DFT results

C8 In5 Ti12 (space group P-6m2) by DFT-r2SCAN → shear modulus 105 GPa, Young's modulus (Y) 256 GPa